DFT results

| Formula | Space group | Case | Method | Remark | Result |
|---|---|---|---|---|---|
| Hf4Ti2CN5 | P1 | neutral C-on-N antisite (site 3 of 5), 24-atom cell | HSE06 | - | DOS within ~0.4 eV of E$_F$ 0.246 states/eV per atom |
| In$_2$Ga$_2$AlN$_5$ | Cm | Si$_{N}$ (next to 2 Ga and 2 In), sublattice concentration 1/25 | r2SCAN+D3(BJ) | - | calculated widest gap in the density of states around E$_F$ 0.489 eV; calculated occupied-unoccupied gap 0.489 eV |
| NbPt2Pd6 | C2/m | (001) surface, 5.9 Å film | HISS | doubtful: it includes the strain energy of another functional's geometry | surface energy σ 1.46 J/m² |
| Sc$_2$IrPt | P4/mmm | (110) slab, 6.8 Å thick | WC | doubtful: it includes the strain energy of another functional's geometry | surface energy σ 1.64 J/m² |